Calculated properties

DFT (PBEsol) run on WSSe, nanosheet (remark: doubtful) finished: electron affinity = 3.48 eV
HSE06 hybrid DFT run on SbAsSe₂Te, nanosheet (remark: doubtful) finished: electron affinity = 4.57 eV
DFT (PBE) run on tungsten disulfide, nanosheet, -0.8% biaxial strain in its plane finished: electron affinity = 3.76 eV
DFT (PBE) run on boron phosphide, nanosheet finished: electron affinity = 4.31 eV
HSE06@PBE run on PbO, sheet finished: electron affinity = 1.86 eV
r2SCAN meta-GGA run on NbWReS6, sheet, +2.4% biaxial strain in its plane finished: electron affinity = 4.88 eV
PBE+D3 run on GaN, sheet finished: electron affinity = 3.12 eV
optB88-vdW run on ordered Hf₀.₅Zr₀.₅Si₀.₅Ge₀.₅Te₄, nanosheet, +1% uniaxial strain along a shortest lattice vector finished: electron affinity = 3.48 eV